Calculated properties

Li₂Ag₅ [C2/m, no. 12] | PET-OMAD-S (machine-learned potential) (remark: without LO-TO splitting) | top zone-centre optical mode 364 cm-1
Co2NiCu [I4/mmm] | EAM (force field) (remark: without LO-TO splitting) | top zone-centre optical mode 310 cm-1
LiAg₂ [P2/m, no. 10] | MACE-MPA-0 (machine-learned potential) (remark: without LO-TO splitting) | top zone-centre optical mode 321 cm-1
graphite (carbon) [P6₃/mmc, no. 194], 2D form, layer count 3 | rev-vdW-DF2 (remark: without LO-TO splitting) | top zone-centre optical mode 1566 cm-1
FeCoNi [I4mm, no. 107] | PBE (remark: without LO-TO splitting) | top zone-centre optical mode 257 cm-1
Ti₂ZnSi [Pmmm, no. 47] | PBEsol (remark: without LO-TO splitting) | top zone-centre optical mode 331 cm-1
W2MoSi6 [Fmmm] | MACE-MPA-0 (machine-learned potential) (remark: without LO-TO splitting) | top zone-centre optical mode 397 cm-1
CoAuInBi [Pmn2₁, no. 31] | PET-OMat-S (machine-learned potential) (remark: doubtful: it relaxed to a cell whose proportions differ from the given one's by over 8%; without LO-TO splitting) | top zone-centre optical mode 189 cm-1
TaNbRu2 [P4/mmm] | PBE (remark: without LO-TO splitting) | top zone-centre optical mode 199 cm-1
TiPtSi2 [Pmn21] | PET-MAD-S 1.6 (machine-learned potential) (remark: without LO-TO splitting) | top zone-centre optical mode 393 cm-1
TiTaGe2Si2 [F222] | SevenNet-l3i5 (machine-learned potential) (remark: without LO-TO splitting) | top zone-centre optical mode 390 cm-1
HfZr2CN2 [P-3m1] | PET-OMat-S (machine-learned potential) (remark: without LO-TO splitting) | top zone-centre optical mode 589 cm-1
TiNiGe₂ [Pmn2₁, no. 31] | PBEsol (remark: without LO-TO splitting) | top zone-centre optical mode 319 cm-1
Ti₂GaAl [Pmmm, no. 47] | PBE (remark: without LO-TO splitting) | top zone-centre optical mode 308 cm-1
In₃GaSe₃S [Pm, no. 6] | r2SCAN+rVV10 (remark: without LO-TO splitting) | top zone-centre optical mode 303 cm-1
HgZnSSe [R3m, no. 160] | PBEsol (remark: without LO-TO splitting) | top zone-centre optical mode 297 cm-1
SrPdPtAs2 [P4/nmm] | PET-OMat-S (machine-learned potential) (remark: without LO-TO splitting) | top zone-centre optical mode 201 cm-1
K4PtPd [R-3m] | PBEsol (remark: without LO-TO splitting) | top zone-centre optical mode 120 cm-1
Hg5Se2Te3 [C2] | Stillinger-Weber (force field) (remark: without LO-TO splitting) | top zone-centre optical mode 206 cm-1
CoPdSi2 [P21] | MACE-MPA-0 (machine-learned potential) (remark: without LO-TO splitting) | top zone-centre optical mode 363 cm-1
Cu3BrI2 [Imm2] | PET-OMAD-S (machine-learned potential) (remark: without LO-TO splitting) | top zone-centre optical mode 169 cm-1
TaNb₂P₃ [Cc, no. 9] | PBEsol (remark: without LO-TO splitting) | top zone-centre optical mode 417 cm-1
NbNiAl2 [I-4m2] | PET-OMat-S (machine-learned potential) (remark: without LO-TO splitting) | top zone-centre optical mode 365 cm-1
Al₄N₃P [P3m1, no. 156] | PBEsol (remark: without LO-TO splitting) | top zone-centre optical mode 744 cm-1